WMoO6 (P3m1), P3m1 order with 67% unlike pairs
functional: HSE06 hybrid DFT
energy relative to the R3m ordering: -0.335 meV per atom

Pb7Se3Te4 (R-3m), ordering with R-3m symmetry, 29% of pairs unlike
functional: MS2
remark: doubtful: it includes the strain energy of another functional's geometry
energy relative to the R3m ordering: -0.034 meV per atom

In2AsSb (F-43m)
functional: r2SCAN meta-GGA
energy relative to the R3m ordering: 0.120 meV per atom

ZrTaCoNi3 (Cm), ordering with Cm symmetry, 33% of pairs unlike
functional: EAM (force field)
energy relative to the R3m ordering: -0.133 meV per atom